We ran r2SCAN ΔSCF on r2SCAN+rVV10 geometries on an S atom (bonded to 4 F) of intact adsorbed SF4 on amorphous HfO2 with a surface OH density of 6.7 nm⁻² (coverage 0.84 per nm²) (remark: its lab check passed, but had no case like this; one small patch, and a learned potential made the glass; less sure, as electrons probably drifted into a level that the hole pulls down; functionals disagree widely) and found that its S 2p3/2 BE (vs. E_vac of the adsorbate-free surface, one-point calibration to experiment) is 174.97 eV.